Simulation summary

* HfZr$_{3}$Co$_{4}$ (Pmmm): PBEsol E$_{f}$ -0.33 eV/atom
* Co$_{2}$Ag$_{2}$Cu$_{3}$ (R3m): r2SCAN E$_{f}$ 0.23 eV/atom
* Cd$_{2}$Hg$_{2}$Te$_{3}$S (P1), -3% uniaxial strain parallel to [001]: HSE06 lattice parameter a 6.473 Å, lattice constant b 6.215 Å, unit cell dimension c 7.865 Å, density ρ 6.643 g/cc, mean NN distance 2.673 Å, minimum first-shell distance around Te 2.805 Å
* BiSeBr (P6$_{3}$mc): PBEsol+D3 E$_{f}$ -0.72 eV/atom